Computed values

## orthorhombic KSnBr3 (space group Cmcm)
PET-OMAD-S (machine-learned potential) results
average volume per atom: 32.9 Å³ per atom